Calculated properties

At the HSE06 on r²SCAN geometries level, a Ga atom (bonded to 5 O at 1.84 to 2.21 Å) in amorphous InGaZnO$_4$ with a low mass density of 5.24 g cm⁻³ (defect-free, quenched sample 1) (remark: such values missed their lab check; a learned potential made the glass) shows a quadrupole coupling C_Q of ⁷¹Ga of -17.9 MHz.